Computed values

α-cristobalite SiO2(101) slab with single (Q3) silanols at a coverage of 4.9 nm⁻², adsorbed product of the step O-H* + Hf(MeCp)2Me(OMe) → O-Hf(MeCp)2(OMe)* + CH4, surface coverage 0.61 nm⁻² | r²SCAN on r²SCAN+rVV10 geometries (remark: the product may have lower forms) | adsorption-induced vacuum level shift ΔE_vac (relative to the surface without adsorbate): -0.86 eV
HfO2(-111) (monoclinic, clean surface), reacted H2O2 (split into HO2 (on Hf) and H (on O)), surface coverage 0.76 nm⁻² | r²SCAN on r²SCAN+rVV10 geometries (remark: other products may be lower) | adsorption-induced vacuum level shift ΔE_vac (relative to the surface without adsorbate): -0.26 eV
α-Al2O3 (0001) (hydroxylated, bridging OH: 15.3 nm⁻²), intact adsorbed BMe3, surface coverage 0.73 nm⁻² | r²SCAN on r²SCAN+rVV10 geometries | adsorption-induced vacuum level shift ΔE_vac (relative to the surface without adsorbate): 0.61 eV